{"formula": "SrLaGa", "sg": "Cmcm", "xc": "r2SCAN", "logarithmic derivative of the magnetic moment with respect to volume": 0.73, "bulk modulus −V(∂P/∂V) [GPa]": 22.8}
{"formula": "EuIrSi3", "sg": "I4mm", "xc": "r2SCAN", "logarithmic derivative of the magnetic moment with respect to volume": 0.01, "bulk modulus −V(∂P/∂V) [GPa]": 121}
{"formula": "Co4Ni3Pd", "sg": "C2/m", "xc": "r2SCAN", "logarithmic derivative of the magnetic moment with respect to volume": 0.44, "bulk modulus −V(∂P/∂V) [GPa]": 212}
{"formula": "CrRh6Ga", "sg": "P4/mmm", "xc": "r2SCAN", "logarithmic derivative of the magnetic moment with respect to volume": 2.80, "bulk modulus −V(∂P/∂V) [GPa]": 238}